compound & symmetry & functional & electron MFP at 300 K from r²SCAN [nm] \\
\hline
ScSiH & Cmcm & phonons alone in r2SCAN, at 300 K & 13.8 \\
tetragonal ThCaB4C4 & P4/m & phonons alone in r2SCAN, at 300 K & 6.9 \\
cubic PtRuSc2 & Fm-3m & phonons alone in r2SCAN, at 300 K & 62.9 \\
tetragonal Hf2SiAsTe2 & P-4m2 & phonons alone in r2SCAN, at 300 K & 16.1 \\